## Sb2SiSe7 (P1, no. 1)
r²SCAN+rVV10 results
density: 4.75 g/cm³
decomposition energy ΔE_d (compound minus competing phases): 30 meV per atom
cohesive energy per atom: 3.20 eV/atom

## alpha-tin monosulfide (Pnma, no. 62)
r²SCAN+rVV10 results
density: 5.10 g/cm³
decomposition energy ΔE_d (compound minus competing phases): -87 meV per atom
cohesive energy per atom: 3.79 eV/atom
measured: density 5.08 g/cm³ (288 to 298 K), cohesive energy 682 kJ/mol, or 3.53 eV per atom (heats of formation)

## lithium tantalum nitride (LiTa3N4) (Pnnm, no. 58)
DFT (r2SCAN) results
density: 12.48 g/cm³
decomposition energy ΔE_d (compound minus competing phases): 8 meV per atom
cohesive energy per atom: 6.95 eV/atom
total DOS at the Fermi energy: 0.05 per eV per atom

## YNb2O6 (Pnma)
DFT (r2SCAN) results
density: 5.60 g/cm³
decomposition energy ΔE_d (compound minus competing phases): 44 meV per atom
cohesive energy per atom: 6.98 eV/atom
total DOS at the Fermi energy: 0.11 per eV per atom

## As9F (P-3, no. 147)
r²SCAN+rVV10 results
density: 3.89 g/cm³
decomposition energy ΔE_d (compound minus competing phases): 47 meV per atom
cohesive energy per atom: 3.10 eV/atom

## GdAsO3 (Cm, no. 8)
DFT (r2SCAN) results
density: 6.13 g/cm³
decomposition energy ΔE_d (compound minus competing phases): 112 meV per atom
cohesive energy per atom: 5.56 eV/atom

## zinc tungsten oxide (Zn2WO5) (C2/c, no. 15)
DFT (r2SCAN) results
density: 6.79 g/cm³
decomposition energy ΔE_d (compound minus competing phases): 28 meV per atom
cohesive energy per atom: 5.13 eV/atom

## MgSr3As6O18I2 (P3, no. 143)
r²SCAN+rVV10 results
density: 4.51 g/cm³
decomposition energy ΔE_d (compound minus competing phases): 56 meV per atom
cohesive energy per atom: 4.57 eV/atom

## Fe3O4 (ferroferric oxide) (Pmma, no. 51)
r²SCANh results
density: 5.15 g/cm³
measured: Fe3O4 (magnetite, inverse spinel, Fd-3m): density 5.18 g/cm³

## manganese gold silicide (MnAuSi2) (C2/m, no. 12)
DFT (r2SCAN) results
density: 9.48 g/cm³
decomposition energy ΔE_d (compound minus competing phases): 59 meV per atom
cohesive energy per atom: 4.14 eV/atom
total DOS at the Fermi energy: 0.20 per eV per atom

## TbH3 (C2/m)
DFT (r2SCAN) results
density: 7.61 g/cm³
decomposition energy ΔE_d (compound minus competing phases): 56 meV per atom
measured: TbH3 (hexagonal, P-3c1): density 6.81 g/cm³

## intermetallic MnFeGa2 (P4/mmm, no. 123)
DFT (r2SCAN) results
density: 7.74 g/cm³
decomposition energy ΔE_d (compound minus competing phases): -2 meV per atom
cohesive energy per atom: 3.58 eV/atom
total DOS at the Fermi energy: 0.44 per eV per atom

## strontium beryllium silicide (SrBeSi) (P6_3/mmc, no. 194)
DFT (r2SCAN) results
density: 3.19 g/cm³
decomposition energy ΔE_d (compound minus competing phases): 42 meV per atom
cohesive energy per atom: 3.75 eV/atom
total DOS at the Fermi energy: 0.21 per eV per atom

## intermetallic CsRb7Au8 (R-3m, no. 166)
DFT (r2SCAN) results
density: 5.59 g/cm³
decomposition energy ΔE_d (compound minus competing phases): 73 meV per atom
cohesive energy per atom: 2.33 eV/atom

## Rh3SbTe5 (Pmn2_1, no. 31)
r²SCAN+rVV10 results
density: 8.40 g/cm³
decomposition energy ΔE_d (compound minus competing phases): 7 meV per atom
cohesive energy per atom: 4.14 eV/atom
total DOS at the Fermi energy: 0.17 per eV per atom

## BaCoO3 (barium cobaltite) (Pm-3m, no. 221)
DFT (r2SCAN) results
density: 6.74 g/cm³
decomposition energy ΔE_d (compound minus competing phases): 194 meV per atom
cohesive energy per atom: 4.92 eV/atom
total DOS at the Fermi energy: 0.51 per eV per atom
measured: BaCoO3 (BaNiO3 type, P63/mmc): density 6.1 g/cm³

## aluminum titanium oxide (Al2Ti3O5) (C2/c, no. 15)
r²SCAN+U results
density: 4.51 g/cm³
decomposition energy ΔE_d (compound minus competing phases): 173 meV per atom

## intermetallic Sr2HfZn (Cmcm, no. 63)
DFT (r2SCAN) results
density: 4.51 g/cm³
decomposition energy ΔE_d (compound minus competing phases): 127 meV per atom
cohesive energy per atom: 2.86 eV/atom
total DOS at the Fermi energy: 0.72 per eV per atom

## LiMnF3 (R3c)
r²SCAN+U results
density: 3.60 g/cm³
decomposition energy ΔE_d (compound minus competing phases): 18 meV per atom

## scandium iridium sulfide (ScIrS3) (P2_1/c, no. 14)
r²SCAN+rVV10 results
density: 6.23 g/cm³
decomposition energy ΔE_d (compound minus competing phases): 141 meV per atom
cohesive energy per atom: 5.43 eV/atom

## lithium magnesium arsenide (Li2MgAs2) (C2/m, no. 12)
r²SCAN+rVV10 results
density: 3.62 g/cm³
cohesive energy per atom: 2.89 eV/atom
total DOS at the Fermi energy: 0.013 per eV per atom

## gallium oxide (Ga3O4) (C2/c, no. 15)
DFT (r2SCAN) results
density: 5.82 g/cm³
decomposition energy ΔE_d (compound minus competing phases): 54 meV per atom
cohesive energy per atom: 4.78 eV/atom

## MoBa3OSe4 (P-1, no. 2)
DFT (r2SCAN) results
density: 5.03 g/cm³
decomposition energy ΔE_d (compound minus competing phases): 79 meV per atom
cohesive energy per atom: 4.74 eV/atom
total DOS at the Fermi energy: 0.06 per eV per atom

## CuAgPO4 (P-1, no. 2)
r²SCAN+rVV10 results
density: 5.12 g/cm³
cohesive energy per atom: 4.67 eV/atom

## barium hafnium tungsten oxide (BaHfWO6) (Pna2_1, no. 33)
DFT (r2SCAN) results
density: 7.75 g/cm³
decomposition energy ΔE_d (compound minus competing phases): 68 meV per atom
cohesive energy per atom: 6.83 eV/atom

## Fe8O15H6 (C2, no. 5)
r²SCAN+U+rVV10 results
density: 4.38 g/cm³
decomposition energy ΔE_d (compound minus competing phases): 56 meV per atom

## Ca2Sb2O7 (calcium pyroantimonate) (Fd-3m, no. 227)
DFT (r2SCAN) results
density: 5.22 g/cm³
decomposition energy ΔE_d (compound minus competing phases): 26 meV per atom
cohesive energy per atom: 4.95 eV/atom

## ZnFeInO4 (C2/m)
r²SCAN+U results
density: 6.00 g/cm³
decomposition energy ΔE_d (compound minus competing phases): 1 meV per atom

## strontium magnesium oxide (SrMg4O5) (P2_1/m, no. 11)
DFT (r2SCAN) results
density: 3.78 g/cm³
decomposition energy ΔE_d (compound minus competing phases): 99 meV per atom
cohesive energy per atom: 5.16 eV/atom

## NbO2F (Imma)
DFT (r2SCAN) results
density: 3.93 g/cm³
decomposition energy ΔE_d (compound minus competing phases): 41 meV per atom
cohesive energy per atom: 6.31 eV/atom
measured: NbO2F (Pm-3m): density 4 g/cm³

## hafnium aluminum silicide (HfAl3Si) (P4_2/nmc, no. 137)
DFT (r2SCAN) results
density: 5.69 g/cm³
decomposition energy ΔE_d (compound minus competing phases): 24 meV per atom
cohesive energy per atom: 4.69 eV/atom
total DOS at the Fermi energy: 0.27 per eV per atom

## Si2O3 (silicon sesquioxide) (R-3c, no. 167)
DFT (r2SCAN) results
density: 2.27 g/cm³
cohesive energy per atom: 6.16 eV/atom